Relaxed structures from a DFT study of these cases:
- MoO2Cl2 adsorbed on a full inhibitor layer of methanethiol (bound by MeSH → CH3S* + ½ H2; 6.2 per nm²) on bare TiN(100)
- the reaction MoO2Cl2 → MoO2Cl* + Cl* at a full inhibitor layer of methanethiol (bound by MeSH → CH3S* + ½ H2; 6.2 per nm²) on bare TiN(100)
- the reaction [CH3S]* + MoO2Cl2 → Cl* + [CH3S]MoO2Cl at a full inhibitor layer of methanethiol (bound by MeSH → CH3S* + ½ H2; 6.2 per nm²) on bare TiN(100)
- MoO2Cl2 adsorbed on a full inhibitor layer of methanethiol (bound by MeSH → CH3S* + ½ H2; 6.2 per nm²), less one molecule per cell, on bare TiN(100)
- the reaction [CH3S]* + MoO2Cl2 → Cl* + [CH3S]MoO2Cl* at a full inhibitor layer of methanethiol (bound by MeSH → CH3S* + ½ H2; 6.2 per nm²), less one molecule per cell, on bare TiN(100)
- the reaction MoO2Cl2 → MoO2Cl* + Cl* at a full inhibitor layer of methanethiol (bound by MeSH → CH3S* + ½ H2; 6.2 per nm²), less one molecule per cell, on bare TiN(100)

They can include metastable forms and reference structures, such as a clean host or a free molecule. Learned potentials proposed many of the starting structures, and made any amorphous part.

A slab (C10Cl2H30MoN80O2S10Ti80), relaxed in r2SCAN+rVV10 with the first 80 atoms held:
215
Lattice="13.3585 0 0 0 13.3585 0 0 0 27.5" pbc="T T F"
N 0 0 6
N 6.679 0 6
Ti 4.676 0.668 6
Ti 11.355 0.668 6
N 2.672 1.336 6
N 9.351 1.336 6
Ti 0.668 2.004 6
Ti 7.347 2.004 6
N 5.343 2.672 6
N 12.023 2.672 6
Ti 3.34 3.34 6
Ti 10.019 3.34 6
N 1.336 4.008 6
N 8.015 4.008 6
Ti 6.011 4.676 6
Ti 12.691 4.676 6
N 4.008 5.343 6
N 10.687 5.343 6
Ti 2.004 6.011 6
Ti 8.683 6.011 6
N 0 6.679 6
N 6.679 6.679 6
Ti 4.676 7.347 6
Ti 11.355 7.347 6
N 2.672 8.015 6
N 9.351 8.015 6
Ti 0.668 8.683 6
Ti 7.347 8.683 6
N 5.343 9.351 6
N 12.023 9.351 6
Ti 3.34 10.019 6
Ti 10.019 10.019 6
N 1.336 10.687 6
N 8.015 10.687 6
Ti 6.011 11.355 6
Ti 12.691 11.355 6
N 4.008 12.023 6
N 10.687 12.023 6
Ti 2.004 12.691 6
Ti 8.683 12.691 6
Ti 0 0 8.112
Ti 6.679 0 8.112
N 4.676 0.668 8.112
N 11.355 0.668 8.112
Ti 2.672 1.336 8.112
Ti 9.351 1.336 8.112
N 0.668 2.004 8.112
N 7.347 2.004 8.112
Ti 5.343 2.672 8.112
Ti 12.023 2.672 8.112
N 3.34 3.34 8.112
N 10.019 3.34 8.112
Ti 1.336 4.008 8.112
Ti 8.015 4.008 8.112
N 6.011 4.676 8.112
N 12.691 4.676 8.112
Ti 4.008 5.343 8.112
Ti 10.687 5.343 8.112
N 2.004 6.011 8.112
N 8.683 6.011 8.112
Ti 0 6.679 8.112
Ti 6.679 6.679 8.112
N 4.676 7.347 8.112
N 11.355 7.347 8.112
Ti 2.672 8.015 8.112
Ti 9.351 8.015 8.112
N 0.668 8.683 8.112
N 7.347 8.683 8.112
Ti 5.343 9.351 8.112
Ti 12.023 9.351 8.112
N 3.34 10.019 8.112
N 10.019 10.019 8.112
Ti 1.336 10.687 8.112
Ti 8.015 10.687 8.112
N 6.011 11.355 8.112
N 12.691 11.355 8.112
Ti 4.008 12.023 8.112
Ti 10.687 12.023 8.112
N 2.004 12.691 8.112
N 8.683 12.691 8.112
N 6.679 0.007 10.248
Ti 4.633 0.706 10.222
Ti 11.347 0.659 10.244
Ti 0.669 1.982 10.247
Ti 7.359 2.025 10.213
Ti 3.33 3.33 10.243
Ti 10.039 3.339 10.23
Ti 5.976 4.677 10.205
N 10.692 5.329 10.244
Ti 2.009 6.019 10.233
Ti 8.694 5.975 10.237
N 0.005 6.663 10.243
N 6.674 6.693 10.241
Ti 11.372 7.31 10.205
Ti 4.621 7.389 10.235
N 2.674 8.014 10.22
N 9.358 8.012 10.233
Ti 0.734 8.665 10.217
Ti 7.355 8.73 10.199
N 12.029 9.334 10.246
Ti 3.341 10.009 10.24
Ti 9.999 10.056 10.23
Ti 6.014 11.355 10.24
Ti 12.682 11.354 10.218
Ti 2.005 12.7 10.25
Ti 8.717 12.653 10.226
N 2.659 1.338 10.277
N 9.352 1.331 10.258
N 5.344 2.684 10.251
N 12.023 2.661 10.254
N 1.336 3.997 10.278
N 8.006 4.008 10.269
Ti 12.687 4.647 10.254
N 3.997 5.356 10.253
N 5.349 9.364 10.259
N 1.343 10.685 10.27
N 8.014 10.696 10.285
N 4.007 12.035 10.277
N 10.691 12.017 10.28
N 13.351 13.345 10.261
Ti 6.692 0.017 12.213
N 5.985 4.761 12.245
Ti 6.704 6.68 12.212
Ti 9.357 7.994 12.206
N 7.392 8.653 12.236
Ti 12.023 9.323 12.217
N 12.692 11.271 12.225
N 11.32 0.646 12.289
N 4.708 0.726 12.267
Ti 9.363 1.343 12.329
N 0.627 1.951 12.284
N 7.37 1.963 12.259
N 3.387 3.349 12.318
N 9.979 3.34 12.295
Ti 7.967 3.98 12.345
N 12.714 4.688 12.345
Ti 10.645 5.354 12.339
N 1.994 5.993 12.295
N 11.341 7.342 12.304
N 4.679 7.411 12.306
N 0.693 8.681 12.27
N 3.373 10.001 12.284
N 10.051 9.967 12.329
N 6.005 11.43 12.32
N 1.962 12.681 12.323
N 8.668 12.712 12.294
Ti 5.342 2.727 12.373
Ti 1.357 3.949 12.378
Ti 3.984 5.429 12.369
N 8.656 6.014 12.373
Ti 0.003 6.636 12.354
Ti 5.34 9.371 12.352
Ti 1.403 10.616 12.385
Ti 3.986 12.109 12.379
Ti 13.33 13.303 12.357
Ti 12.016 2.68 12.577
Ti 2.661 1.352 12.732
Ti 8.006 10.671 12.661
Ti 10.709 12.003 12.683
Ti 2.573 7.971 13.017
O 11.847 2.861 14.324
S 6.309 3.456 14.542
S 6.643 9.606 14.537
S 12.518 12.263 14.539
S 3.729 0.085 14.583
S 1.631 2.66 14.609
S 0.376 7.342 14.616
S 9.238 11.57 14.639
S 3.497 6.26 14.68
S 2.482 9.865 14.677
H 5.817 6.994 14.761
Cl 9.412 1.482 14.911
S 10.675 5.481 14.92
H 6.711 1.106 15.028
H 9.313 7.439 14.967
H 10.451 9.505 15.007
H 5.734 11.751 15.197
H 3.794 3.518 15.304
H 8.318 5.977 15.262
H 0.505 5.041 15.419
H 1.701 12.393 15.373
C 9.26 6.476 15.481
C 5.05 6.708 15.485
C 6.416 1.991 15.597
C 9.92 10.224 15.636
C 6.034 10.839 15.713
H 12.537 0.968 15.801
C 2.891 3.169 15.802
Mo 10.74 3.308 15.839
C 2.526 12.936 15.83
C 0.492 6.034 15.868
H 5.426 1.814 16.014
H 5.397 5.842 16.047
C 12.241 13.3 16.003
H 4.89 7.56 16.146
H 0.5 9.759 16.083
C 1.572 9.66 16.236
H 9.106 9.719 16.157
H 5.166 10.427 16.228
H 2.138 0.464 16.33
H 11.192 13.262 16.294
H 7.144 2.168 16.384
H 3.13 2.316 16.438
H 2.481 3.971 16.414
H 1.401 6.187 16.447
H 10.624 10.645 16.354
H 6.823 11.069 16.429
H 12.976 6.121 16.511
H 9.346 6.644 16.552
H 3.038 12.299 16.551
H 1.792 8.681 16.66
H 12.859 12.899 16.808
H 1.92 10.435 16.919
O 11.865 3.175 17.059
Cl 8.837 3.838 17.157

A slab (C10Cl2H30MoN80O2S10Ti80, net moment 0.9 μB), relaxed in r2SCAN+rVV10 with the first 80 atoms held:
215
Lattice="13.3585 0 0 0 13.3585 0 0 0 27.5" pbc="T T F"
N 0 0 6
N 6.679 0 6
Ti 4.676 0.668 6
Ti 11.355 0.668 6
N 2.672 1.336 6
N 9.351 1.336 6
Ti 0.668 2.004 6
Ti 7.347 2.004 6
N 5.343 2.672 6
N 12.023 2.672 6
Ti 3.34 3.34 6
Ti 10.019 3.34 6
N 1.336 4.008 6
N 8.015 4.008 6
Ti 6.011 4.676 6
Ti 12.691 4.676 6
N 4.008 5.343 6
N 10.687 5.343 6
Ti 2.004 6.011 6
Ti 8.683 6.011 6
N 0 6.679 6
N 6.679 6.679 6
Ti 4.676 7.347 6
Ti 11.355 7.347 6
N 2.672 8.015 6
N 9.351 8.015 6
Ti 0.668 8.683 6
Ti 7.347 8.683 6
N 5.343 9.351 6
N 12.023 9.351 6
Ti 3.34 10.019 6
Ti 10.019 10.019 6
N 1.336 10.687 6
N 8.015 10.687 6
Ti 6.011 11.355 6
Ti 12.691 11.355 6
N 4.008 12.023 6
N 10.687 12.023 6
Ti 2.004 12.691 6
Ti 8.683 12.691 6
Ti 0 0 8.112
Ti 6.679 0 8.112
N 4.676 0.668 8.112
N 11.355 0.668 8.112
Ti 2.672 1.336 8.112
Ti 9.351 1.336 8.112
N 0.668 2.004 8.112
N 7.347 2.004 8.112
Ti 5.343 2.672 8.112
Ti 12.023 2.672 8.112
N 3.34 3.34 8.112
N 10.019 3.34 8.112
Ti 1.336 4.008 8.112
Ti 8.015 4.008 8.112
N 6.011 4.676 8.112
N 12.691 4.676 8.112
Ti 4.008 5.343 8.112
Ti 10.687 5.343 8.112
N 2.004 6.011 8.112
N 8.683 6.011 8.112
Ti 0 6.679 8.112
Ti 6.679 6.679 8.112
N 4.676 7.347 8.112
N 11.355 7.347 8.112
Ti 2.672 8.015 8.112
Ti 9.351 8.015 8.112
N 0.668 8.683 8.112
N 7.347 8.683 8.112
Ti 5.343 9.351 8.112
Ti 12.023 9.351 8.112
N 3.34 10.019 8.112
N 10.019 10.019 8.112
Ti 1.336 10.687 8.112
Ti 8.015 10.687 8.112
N 6.011 11.355 8.112
N 12.691 11.355 8.112
Ti 4.008 12.023 8.112
Ti 10.687 12.023 8.112
N 2.004 12.691 8.112
N 8.683 12.691 8.112
N 6.679 0.007 10.247
Ti 4.632 0.705 10.222
Ti 11.347 0.656 10.239
Ti 0.668 1.983 10.246
Ti 7.357 2.026 10.212
Ti 3.33 3.329 10.243
Ti 10.039 3.341 10.231
Ti 5.976 4.678 10.205
Ti 12.69 4.651 10.247
N 10.692 5.33 10.239
Ti 2.009 6.019 10.234
Ti 8.693 5.976 10.237
N 0.006 6.663 10.243
N 6.674 6.693 10.24
Ti 11.372 7.311 10.207
Ti 4.621 7.389 10.235
N 2.674 8.014 10.22
N 9.358 8.012 10.232
Ti 0.734 8.663 10.218
Ti 7.355 8.73 10.199
N 12.029 9.334 10.247
Ti 3.341 10.008 10.24
Ti 10 10.056 10.23
Ti 6.014 11.354 10.239
Ti 12.682 11.353 10.218
Ti 2.005 12.7 10.25
Ti 8.716 12.654 10.227
N 2.658 1.338 10.278
N 9.351 1.331 10.256
N 5.343 2.684 10.251
N 12.023 2.661 10.263
N 1.337 3.997 10.276
N 8.007 4.008 10.267
N 3.997 5.356 10.253
N 5.349 9.364 10.259
N 1.343 10.685 10.269
N 8.014 10.696 10.286
N 4.006 12.035 10.277
N 10.691 12.017 10.283
N 13.351 13.345 10.261
Ti 6.693 0.017 12.213
N 5.985 4.76 12.247
Ti 6.703 6.681 12.211
Ti 9.358 7.994 12.205
N 7.391 8.652 12.236
Ti 12.022 9.323 12.218
N 12.692 11.271 12.223
N 4.707 0.726 12.267
N 11.323 0.658 12.291
Ti 9.365 1.347 12.317
N 0.624 1.951 12.286
N 7.37 1.963 12.259
N 3.386 3.349 12.317
N 9.983 3.339 12.301
Ti 7.966 3.981 12.339
N 12.71 4.678 12.34
Ti 10.647 5.35 12.329
N 1.994 5.993 12.296
N 11.342 7.342 12.305
N 4.679 7.41 12.305
N 0.693 8.68 12.271
N 3.373 10 12.283
N 10.051 9.967 12.331
N 6.005 11.43 12.319
N 1.962 12.68 12.322
N 8.668 12.713 12.293
Ti 5.343 2.727 12.372
Ti 1.354 3.947 12.377
Ti 3.983 5.428 12.368
N 8.656 6.014 12.375
Ti 0.004 6.639 12.352
Ti 5.34 9.371 12.351
Ti 1.402 10.615 12.384
Ti 3.986 12.108 12.379
Ti 13.329 13.305 12.355
Ti 12.017 2.681 12.572
Ti 2.662 1.351 12.73
Ti 8.005 10.672 12.659
Ti 10.707 12.001 12.676
Ti 2.574 7.97 13.018
O 11.85 2.847 14.34
S 6.307 3.451 14.546
S 6.644 9.605 14.537
S 12.523 12.255 14.537
S 3.729 0.085 14.582
S 1.631 2.66 14.609
S 0.382 7.344 14.616
S 9.238 11.572 14.637
S 3.503 6.26 14.68
S 2.488 9.865 14.677
H 5.82 6.996 14.757
Cl 9.417 1.469 14.933
S 10.703 5.481 14.914
H 6.71 1.1 15.028
H 9.365 7.448 14.983
H 10.457 9.511 15.009
H 5.736 11.751 15.197
H 3.796 3.516 15.301
H 8.358 5.996 15.278
H 0.504 5.045 15.423
H 1.701 12.391 15.371
C 9.306 6.484 15.496
C 5.056 6.708 15.482
C 6.413 1.984 15.599
C 9.918 10.227 15.635
C 6.037 10.839 15.712
H 12.568 0.947 15.817
C 2.893 3.169 15.801
Mo 10.738 3.292 15.839
C 2.525 12.935 15.829
C 0.501 6.039 15.87
H 5.422 1.804 16.011
H 5.406 5.841 16.042
C 12.255 13.282 16.009
H 4.897 7.558 16.146
H 9.102 9.718 16.149
H 0.508 9.76 16.087
C 1.581 9.659 16.238
H 5.168 10.427 16.228
H 2.136 0.464 16.328
H 11.205 13.257 16.298
H 7.137 2.157 16.39
H 3.131 2.316 16.437
H 2.486 3.973 16.411
H 1.418 6.186 16.439
H 10.615 10.647 16.36
H 6.826 11.069 16.428
H 12.993 6.133 16.523
H 9.401 6.648 16.567
H 3.037 12.298 16.55
H 1.799 8.678 16.659
H 12.864 12.865 16.812
H 1.931 10.432 16.922
O 11.846 3.15 17.076
Cl 8.843 3.85 17.139

A slab (C9ClH27N80S9Ti80), relaxed in r2SCAN+rVV10 with the first 80 atoms held:
206
Lattice="13.3585 0 0 0 13.3585 0 0 0 27.5" pbc="T T F"
N 0 0 6
N 6.679 0 6
Ti 4.676 0.668 6
Ti 11.355 0.668 6
N 2.672 1.336 6
N 9.351 1.336 6
Ti 0.668 2.004 6
Ti 7.347 2.004 6
N 5.343 2.672 6
N 12.023 2.672 6
Ti 3.34 3.34 6
Ti 10.019 3.34 6
N 1.336 4.008 6
N 8.015 4.008 6
Ti 6.011 4.676 6
Ti 12.691 4.676 6
N 4.008 5.343 6
N 10.687 5.343 6
Ti 2.004 6.011 6
Ti 8.683 6.011 6
N 0 6.679 6
N 6.679 6.679 6
Ti 4.676 7.347 6
Ti 11.355 7.347 6
N 2.672 8.015 6
N 9.351 8.015 6
Ti 0.668 8.683 6
Ti 7.347 8.683 6
N 5.343 9.351 6
N 12.023 9.351 6
Ti 3.34 10.019 6
Ti 10.019 10.019 6
N 1.336 10.687 6
N 8.015 10.687 6
Ti 6.011 11.355 6
Ti 12.691 11.355 6
N 4.008 12.023 6
N 10.687 12.023 6
Ti 2.004 12.691 6
Ti 8.683 12.691 6
Ti 0 0 8.112
Ti 6.679 0 8.112
N 4.676 0.668 8.112
N 11.355 0.668 8.112
Ti 2.672 1.336 8.112
Ti 9.351 1.336 8.112
N 0.668 2.004 8.112
N 7.347 2.004 8.112
Ti 5.343 2.672 8.112
Ti 12.023 2.672 8.112
N 3.34 3.34 8.112
N 10.019 3.34 8.112
Ti 1.336 4.008 8.112
Ti 8.015 4.008 8.112
N 6.011 4.676 8.112
N 12.691 4.676 8.112
Ti 4.008 5.343 8.112
Ti 10.687 5.343 8.112
N 2.004 6.011 8.112
N 8.683 6.011 8.112
Ti 0 6.679 8.112
Ti 6.679 6.679 8.112
N 4.676 7.347 8.112
N 11.355 7.347 8.112
Ti 2.672 8.015 8.112
Ti 9.351 8.015 8.112
N 0.668 8.683 8.112
N 7.347 8.683 8.112
Ti 5.343 9.351 8.112
Ti 12.023 9.351 8.112
N 3.34 10.019 8.112
N 10.019 10.019 8.112
Ti 1.336 10.687 8.112
Ti 8.015 10.687 8.112
N 6.011 11.355 8.112
N 12.691 11.355 8.112
Ti 4.008 12.023 8.112
Ti 10.687 12.023 8.112
N 2.004 12.691 8.112
N 8.683 12.691 8.112
Ti 11.317 0.627 10.225
Ti 4.636 0.711 10.223
Ti 0.702 1.957 10.225
Ti 7.378 2.022 10.22
N 12.021 2.652 10.246
Ti 3.335 3.334 10.243
Ti 10.001 3.349 10.223
Ti 5.985 4.674 10.208
Ti 12.7 4.666 10.231
Ti 1.994 6.007 10.236
Ti 8.694 5.979 10.24
N 6.676 6.693 10.242
Ti 11.358 7.32 10.184
Ti 4.636 7.386 10.242
N 9.352 8.018 10.231
Ti 0.718 8.647 10.238
Ti 7.355 8.729 10.193
N 12.025 9.341 10.238
Ti 3.352 10.026 10.239
Ti 9.989 10.071 10.23
Ti 6.028 11.356 10.237
Ti 12.693 11.357 10.212
Ti 2.006 12.688 10.247
Ti 8.713 12.674 10.231
N 6.681 0.011 10.251
N 2.669 1.333 10.285
N 9.352 1.338 10.26
N 5.35 2.684 10.256
N 1.337 3.989 10.266
N 8.002 4.015 10.273
N 10.692 5.33 10.261
N 3.996 5.358 10.267
N 13.353 6.664 10.264
N 2.674 8.015 10.293
N 5.351 9.366 10.256
N 1.342 10.673 10.27
N 8.015 10.703 10.282
N 4.014 12.036 10.271
N 10.69 12.013 10.286
N 13.349 13.343 10.254
Ti 6.694 0.021 12.219
Ti 12.001 2.664 12.217
N 5.982 4.761 12.24
Ti 6.69 6.681 12.216
N 11.323 7.386 12.212
Ti 9.348 7.997 12.205
N 7.398 8.661 12.227
Ti 12.025 9.34 12.201
N 12.693 11.274 12.241
N 4.716 0.732 12.265
N 11.321 0.675 12.284
N 0.624 1.937 12.264
N 7.37 1.976 12.264
N 3.389 3.349 12.326
N 10.022 3.37 12.325
N 12.712 4.588 12.294
N 1.931 5.982 12.276
N 4.713 7.401 12.32
N 0.624 8.622 12.32
N 3.405 10.045 12.293
N 10.041 9.977 12.325
N 6.021 11.43 12.327
N 1.957 12.673 12.331
N 8.672 12.725 12.295
Ti 5.355 2.734 12.377
Ti 1.343 3.934 12.364
Ti 7.992 4.005 12.36
Ti 10.686 5.349 12.371
Ti 3.977 5.405 12.371
N 8.676 6.02 12.405
Ti 13.31 6.624 12.359
Ti 5.373 9.387 12.35
Ti 1.38 10.625 12.375
Ti 3.989 12.087 12.364
Ti 13.344 13.3 12.352
Ti 9.358 1.363 12.459
Ti 2.673 1.333 12.699
Ti 2.666 8.008 12.679
Ti 8.011 10.676 12.668
Ti 10.698 12.024 12.662
S 6.305 3.572 14.545
S 11.781 6.247 14.517
S 6.644 9.537 14.538
S 12.494 12.389 14.546
S 3.766 0.036 14.578
S 1.588 2.627 14.579
S 3.098 6.351 14.561
S 2.177 9.632 14.579
S 9.235 11.559 14.643
Cl 9.474 1.623 14.754
H 10.276 9.378 14.914
H 0.013 8.622 15.014
H 12.618 4.04 15.08
H 5.255 7.283 15.16
H 6.83 1.304 15.261
H 3.703 3.572 15.292
H 5.679 11.642 15.251
H 1.677 12.411 15.311
H 12.074 1.234 15.49
C 12.305 4.922 15.638
C 0.827 9.026 15.62
C 9.907 10.163 15.58
C 6.504 2.225 15.743
C 4.388 6.905 15.701
C 5.993 10.721 15.744
C 2.803 3.209 15.788
C 2.564 12.811 15.8
C 12.179 0.223 15.875
H 5.539 2.054 16.22
H 13.149 5.269 16.235
H 9.123 9.746 16.211
H 0.453 9.856 16.219
H 5.133 10.273 16.241
H 10.734 10.523 16.192
H 11.473 4.662 16.291
H 4.689 6.058 16.318
H 3.992 7.706 16.327
H 1.199 8.231 16.267
H 2.283 0.29 16.439
H 2.359 4.02 16.365
H 3.03 12.028 16.398
H 11.262 13.308 16.397
H 3.058 2.381 16.45
H 7.25 2.508 16.483
H 6.769 10.95 16.474
H 13.028 0.181 16.557
